DFT results

[LDA] Nb2MoO6 (P4_2/mnm, No. 136): density of states within about 0.4 eV of the Fermi energy = 0.390 states/eV per atom
[PBE] NbTiSi4 (C2/m, No. 12), +1.5% (001) biaxial strain, out-of-plane dimension fixed: density of states within about 0.4 eV of the Fermi energy = 0.426 states/eV per atom
[PBE] WHf2SiO8 (P3m1, No. 156), under 8 GPa: density of states within about 0.4 eV of the Fermi energy = 0.351 states/eV per atom
[PBE] Hf3Zr3Al6C10 (P3m1), at 2.5 GPa: density of states within about 0.4 eV of the Fermi energy = 0.089 states/eV per atom